MgMnF6 [P312] | mTASK | net moment 0.4 μB per atom
In2Fe3Ti [P4/mmm] | PET-OMat-S (machine-learned potential) (remark: without LO-TO splitting) | top optical phonon 221 cm⁻¹
Pt12Mo [Im-3] | LDA (VWN) | density of states within about 0.4 eV of the Fermi level 1.130 states/eV per atom
Rb2ZnHgF6 [Fm-3m] | rMS-RPBEl (remark: doubtful) | hole mass (harmonic mean over directions) 1.003 m_e
C8H9NOSe [P-1], under 1.5 GPa | B1WC | calculated band gap 4.0 eV
Sb2Ga3As5 [Imm2] | DFT (r2SCAN) | volume 28 Å³ per atom
Sr2ZnH6 [P-3m1] | DFT (LDA) | mean electron mass 0.35 electron masses
CaRbSbBr6 [P312] | DFT (LDA) (remark: doubtful: it relaxed to a cell whose proportions differ from the given one's by over 8%) | energy of formation -1.6 eV per atom